{"formula": "CdSe₄Zn₃", "sg": "P-4m2", "case": "-1.5% biaxial strain in the (110) plane", "xc": "PBEsol+U", "V/N [Å^3/atom]": 23.2}
{"formula": "AlAu₂Mg", "sg": "P4/mmm", "xc": "r2SCAN+SOC", "V/N [Å^3/atom]": 16.7}